Simulation summary

O at the Σ13(510)[001] symmetric tilt GB in bcc W, interstitial solute, areal density 1.3 nm⁻²
functional: LAK + Landauer transport
remark: the same calculation in r2SCAN missed its lab check on pure metals' clean boundaries; may not be converged
specific resistance added to the clean boundary's: 0.287 fΩ m²
specific resistance: 1.14 fΩ m²
mean electron reflection probability: 47.0 %
Landauer conductance per area: 0.4111 ×10¹⁵ S/m²

Ru at the Σ9 (221)[1-10] symmetric tilt boundary in face-centred cubic Rh, substitutional (Rh replaced), solute loading 4.62 atoms per nm²
functional: r2SCAN + Landauer transport
remark: this method missed its lab check on pure metals' clean boundaries; may not be converged
specific resistance added to the clean boundary's: 0.076 fΩ m²
specific resistance: 0.480 fΩ m²
mean electron reflection probability: 52.0 %
Landauer conductance per area: 1.084 ×10¹⁵ S/m²

Ti at the Σ3 (111)[1-10] symmetric tilt grain boundary (coherent twin) in fcc Al, substituting for Al, 7.24 solute atoms per nm²
functional: LAK + Landauer transport
remark: the same calculation in r2SCAN missed its lab check on pure metals' clean boundaries; the solute hardly binds there; the solute's site lies off the boundary plane; may not be converged
specific resistance added to the clean boundary's: 0.719 fΩ m²
specific resistance: 0.854 fΩ m²
mean electron reflection probability: 53.9 %
Landauer conductance per area: 0.6316 ×10¹⁵ S/m²

W at the Σ3(111)[1-10] coherent twin boundary in fcc Ir, substitutional (Ir replaced), solute loading 1.3 atoms per nm²
functional: LAK + Landauer transport
remark: the same calculation in r2SCAN missed its lab check on pure metals' clean boundaries; may not be converged
specific resistance added to the clean boundary's: 0.0789 fΩ m²
specific resistance: 0.178 fΩ m²
mean electron reflection probability: 24.9 %
Landauer conductance per area: 1.397 ×10¹⁵ S/m²

Zn substituting for Al at the Σ5 (310)[001] symmetric tilt grain boundary in L12 Al3Sc, 0.95 solute atoms per nm²
functional: LAK + Landauer transport
remark: the same calculation in r2SCAN missed its lab check on pure metals' clean boundaries; may not be converged
specific resistance added to the clean boundary's: 0.010 fΩ m²
specific resistance: 1.82 fΩ m²
mean electron reflection probability: 51.2 %
Landauer conductance per area: 0.2815 ×10¹⁵ S/m²

Σ7(321)[-111] symmetric tilt GB of CsCl-type RuAl with Co replacing Ru, solute concentration per unit boundary area: 1.0 nm⁻²
functional: r2SCAN + Landauer transport
remark: this method missed its lab check on pure metals' clean boundaries; what a magnetic solute adds depends strongly on the functional; the functionals differ on the solute's moment; may not be converged
specific resistance added to the clean boundary's: -0.1 fΩ m²
specific resistance: 1.02 fΩ m²
mean electron reflection probability: 58.3 %
Landauer conductance per area: 0.5706 ×10¹⁵ S/m²

Ni at the (10-13)[1-210] symmetric tilt boundary in hexagonal close-packed Ru, substitutional (Ru replaced), solute loading 4.5 atoms per nm²
functional: r2SCAN + Landauer transport
remark: this method missed its lab check on pure metals' clean boundaries; may not be converged
specific resistance added to the clean boundary's: 0.103 fΩ m²
specific resistance: 0.421 fΩ m²
mean electron reflection probability: 42.6 %
Landauer conductance per area: 1.011 ×10¹⁵ S/m²

manganese substituted for nickel at the (111) twin boundary in MnP-structured NiSi, solute concentration per unit boundary area: 0.88 nm⁻²
functional: r2SCAN + Landauer transport
remark: this method missed its lab check on pure metals' clean boundaries; what a magnetic solute adds depends strongly on the functional; may not be converged
specific resistance added to the clean boundary's: 0.070 fΩ m²
specific resistance: 1.62 fΩ m²
mean electron reflection probability: 49.8 %
Landauer conductance per area: 0.3071 ×10¹⁵ S/m²